DFT results

formula & symmetry & case & method & remark & result \\
\hline
amorphous InGaZnO4 (cooled at 270 K/ps) & - & O atom (of a hydroxyl; neighbours In at 2.15 Å (which has 5 O), Zn at 2.30 Å (5 O), In at 2.42 Å (5 O); H at 0.974 Å; 0.97 Å from the defect) at interstitial H (charge +1; as a hydroxyl; nearest metals Zn at 2.6 Å, In at 2.6 Å, In at 2.7 Å, Zn at 2.9 Å and Ga at 3.2 Å), 1 eV broadening, energy scale calibrated to ZnO's measured peak & r2SCAN with half a core hole & such values missed their lab check; a learned potential made the glass; includes a lasting rearrangement of the glass & photon energy at which the O K-edge absorption cross section first reaches 0.25 Mb 532.75 eV; centre of gravity of the oxygen K-edge X-ray absorption spectrum over 528–548 eV 539.74 eV; oxygen K-edge absorption peak energy (1st of 2 peaks) 537.5 eV; O K-edge absorption peak energy (2nd of 2 peaks) 539.5 eV \\
a single Pt adatom at a close-packed step of Rh(100) & - & - & transition-state theory on RPBE with PBEsol's prefactor & the same calculation in r2SCAN+rVV10 missed its lab check on barriers; the prefactor is assumed, and may be tenfold off & interlayer mass-transport rate per path, exchange mechanism, downward, at 25 °C 1.3e-07 s⁻¹; interlayer mass-transport rate per path, exchange mechanism, downward, at 100 °C 0.00096 s⁻¹; interlayer mass-transport rate per path, exchange mechanism, downward, at 250 °C 24 s⁻¹; interlayer mass-transport rate per path, exchange mechanism, downward, at 400 °C 6700 s⁻¹ \\
Si-I & - & substitutional In paired with substitutional Au, charge +1, spin 1/2, about Cs symmetry, nucleus: Au with 3 Si at 2.40 to 2.43 Å and 1 In at 2.73 Å, part of the defect, 2.4 Å from the atom with the most spin & PBEsol on HSE06 geometries & transition-metal guests' couplings missed their lab check & isotropic part of the ¹⁹⁷Au hyperfine tensor -11.2 MHz; gold-197 anisotropic hf parameter b (A∥ = a + 2b) 11.7 MHz \\
HfO2 & Pca21 & C on O's site, on the O site with 4 Hf neighbours at a mean 2.18 Å, net spin 0 μB at charge +2 and 1 μB at charge +1, in a metastable form at charge +2 & DD-r2SCAN + one-dimensional multiphonon theory with HSE06 coupling & a lower electronic state was found; such values missed their lab check badly, and real capture can be far faster & hole capture cross-section σp at 300 K via direct multiphonon emission, defect charge q = +1 before capture 5.4e-23 cm² \\
(0001) surface of ruthenium with every fcc hollow occupied by one hydrogen atom & - & C atom (bonded to 3 H and C; one of 4 alike) of intact adsorbed SiH2(NEt2)2, adsorbate coverage of 0.63 per nm² & r2SCAN on r2SCAN+rVV10 geometries & at best metastable, as a reacted form is lower & C Bader charge (ground state) 0.03 e; Q_Bader of C (final state, incl. core-hole charge) -1.10 e; ΔN_Bader of the adsorbate (core-hole state minus ground state, overestimates charge transfer) 0.40; CLS_max − CLS_min for C 1s over like atoms (initial state) 0.21 eV \\
reaction ZrCp2Cl2* + AlCl2* → ZrCp2Cl* + AlCl3* on Al-terminated D023-ZrAl3(110) & - & - & harmonic transition-state theory on RPBE//rev-vdW-DF2 & a lower minimum lies just before the saddle & log10 of the forward reaction rate per site in s⁻¹ at unit coverages and 200 °C 8.1; log10 of the forward reaction rate per site in s⁻¹ at unit coverages and 300 °C 8.7; log10 of the forward reaction rate per site in s⁻¹ at unit coverages and 400 °C 9.1 \\
ordered AlSb0.5As0.5 & P-4m2 & Bi-for-Al substitution, alloy with ordered site occupancies & DD-RSH-CAM & - & minimum Bi–As interatomic distance in charge state +2 2.72 Å; Bi dopant offset from the lattice site at q = +2 0.03 Å; minimum Bi–As interatomic distance in charge state +1 2.80 Å; Bi dopant offset from the lattice site at q = +1 0.10 Å; minimum Bi–As interatomic distance in charge state 0 2.85 Å; Bi dopant offset from the lattice site at q = 0 0.19 Å \\
Al7BN8 & Cm & Ca on B's site, an ordered alloy, with the pure elements as reservoirs & HSE & not checked against measurements & formation energy with the Fermi level at midgap -0.74 eV; stable charge state q at midgap EF -1 e; energy of formation for net charge +1 with the electron chemical potential at the VBM 1.14 eV; energy of formation for net charge 0 with the electron chemical potential at the VBM 1.28 eV; energy of formation for net charge -1 with the electron chemical potential at the VBM 1.78 eV \\
Zn2SnO4 (P4122) with Mo replacing 12.5% of the Sn atoms, i.e. 1.5×10²¹ Mo atoms per cm³ & - & non-SOC calculation, ordered array of neutral impurities, host at its undoped r2SCAN lattice constants & r²SCAN & not checked against measurements & folding-corrected conduction band slope dE/dk relative to the undoped band's, at the energy one electron per dopant would fill up to 0.83; unfolded CB spectral weight at EF assuming 1 e⁻ per dopant 73 %; Mo character of the CB (at EF for 1 e⁻ per dopant) 14 %; projected weight of the undoped conduction band on the atom to be replaced, at the level one electron per dopant would reach 2.7 % \\
HfB2 & P6/mmm & Fe on Hf's site & optB86b-vdW on r2SCAN geometries & not checked against measurements; may not be converged with the cell's size & solution energy of Fe relative to bulk Fe and bulk Hf 3.90 eV \\
alpha-quartz SiO2 & P3221 & C on O's site next to F on O's site, net spin 1 μB at charge 0 and 0 μB at charge -1 & HSE & such energies were too low in their lab check & vertical transition energy for radiative electron capture, initial charge state 0 2.18 eV; vertical electron photoionization energy of the defect in charge state -1 4.55 eV; Eem for hole capture at q = -1 (vertical, if radiative) 3.28 eV; vertical absorption energy for exciting a valence band electron to the defect at charge 0 5.65 eV \\
Ni3Si & Pm-3m & Br hopping between interstitial positions, Br on the Si sublattice in equilibrium, displaced Si ejected, ambient 1 bar of Br2, dilute-limit, compound formation neglected & RPBE + harmonic transition-state theory on rescaled r2SCAN geometries and vibrations & not checked against measurements; the small cell strains the interstitial, raising its energy; the small cell strains the saddle, raising its energy; one saddle of the network is mostly a move of host atoms, with an assumed prefactor; reaching this path from the most stable site may cost more & log₁₀ of the permeability Φ (atoms m⁻¹ s⁻¹) at 100 °C -87.3; log₁₀ of the permeability Φ (atoms m⁻¹ s⁻¹) at 400 °C -40.6; log₁₀ of the permeability Φ (atoms m⁻¹ s⁻¹) at 800 °C -19.0 \\